DFT results

Formula, Space group, Functional, Number of electrons in occupied 5p states per Cs atom, Centroid of the occupied Cs 5p PDOS (E_VBM = 0) [eV], Number of electrons in occupied 5d states per Hg atom, Centroid of the occupied Hg 5d PDOS (E_VBM = 0) [eV], Number of electrons in occupied 2p states per O atom, Centroid of the occupied O 2p PDOS (E_VBM = 0) [eV]
Cs2Hg2I4Br2·H2O, No. 7, r2SCAN+rVV10, 6.0, -6.93, 10, -5.83, 5.0, -4.35